Computed values

With r2SCAN+rVV10, we obtain for a H interstitial defect (H_{i}) in orthorhombic BeCdTe2 (Pna21) a volume that one added H atom takes up of 1.3 Å³ and a change of the cell's net moment with one H atom added of 0.00 μB.
With r2SCAN+rVV10, we obtain for the (10-12) surface of CaAg2Te2 (P-3m1) a surface energy of 0.45 J/m².
With r2SCAN, we obtain for Au5InSi (P4/mmm) a net moment of 0.00 μB per atom.
Calculations on cubic Co24Fe7Pd (Pm-3m) with r2SCAN yield a largest atomic moment of 2.94 μB, a magnetisation of 2.06 T, a size of the spin polarisation at Fermi level of 63 % and a lead of parallel spins over the best other order of 150 meV per magnetic atom.